compound	space group	theory	energy of formation [eV per atom]	expt.
AgK<sub>2</sub>Sb	#63	PBE	-0.4	-
Br<sub>7</sub>NbSi	#143	r2SCAN+D4	-1.0	-
Br<sub>6</sub>InRb<sub>2</sub>Tl	#225	r2SCAN+rVV10	-1.4	-
CaO<sub>5</sub>Ti<sub>2</sub>	#12	PBEsol	-3.2	-
Hf3Ta2Ir3	P63/mcm	r2SCAN	-0.8	-
Cl<sub>2</sub>Cs<sub>2</sub>F<sub>4</sub>Pb	#139	r2SCAN+rVV10	-2.3	-
Ba<sub>3</sub>MoO<sub>6</sub>	#148	HSE06	-2.6	-
LuO<sub>6</sub>TaTe	#33	r2SCANh	-2.6	-
AlF<sub>6</sub>In<sub>2</sub>Na	#225	PBE	-2.6	-
Cr2VO6	P21/c	r2SCAN+U	-2.2	-
CuIr<sub>2</sub>Si<sub>3</sub>Sr<sub>2</sub>	#38	r2SCAN	-0.7	-
orthorhombic GaLuO<sub>3</sub>	-	PBE	-2.6	-
I<sub>6</sub>K<sub>2</sub>Pd	#225	r2SCAN+rVV10	-0.8	-
α-trimagnesium dibismuthide	-	HSEsol	-0.3	formation enthalpy -36.5 kcal/mol, or -0.317 eV/atom
AlCd<sub>2</sub>CuSe<sub>4</sub>	#121	r2SCANh	-0.8	-
K2NiFeCl6	P21/c	r2SCAN+U+rVV10	-1.6	-
Ba<sub>2</sub>NaO	#67	PBE	-1.3	-
P<sub>2</sub>S<sub>8</sub>	#15	r2SCAN+D4	-0.1	-
Be<sub>2</sub>BrF<sub>3</sub>	#4	r2SCAN	-2.9	-
CaF<sub>6</sub>Mo	#132	r2SCAN+U	-3.3	-
CsI<sub>3</sub> (caesium triiodide)	#62	PBE	-0.8	formation enthalpy -361 kJ/mol (orthorhombic)
O<sub>5</sub>Pa<sub>2</sub>S<sub>2</sub>Zr	#156	r2SCAN+rVV10	-3.2	-
AgCl<sub>4</sub>Cs<sub>3</sub>	#5	r2SCAN+rVV10	-1.9	-
BaFe2AsP	I4mm	r2SCAN	-0.7	-